First-principles data

r²SCAN+rVV10 predicts that a freestanding ZrO₂ membrane with (001) faces and 2 cation layers, derived from the antipolar orthorhombic Pbca polymorph (10.1 x 5.3 x 5.1 Å reference cell for hkl, uncovered surfaces) (remark: not checked against measurements; the film left that phase as it relaxed, and what it became depends on the search) has a surface excess stress per side of the slab, parallel to the 5.26 Å cell axis (negative if compressive) of 0.41 N/m, an excess in-plane normal force per unit width per face perpendicular to the 5.26 Å cell edge (positive in tension) of 1.08 N/m and an absolute in-plane excess shear stress per surface parallel to the 5.26 Å cell edge of 0.00 N/m.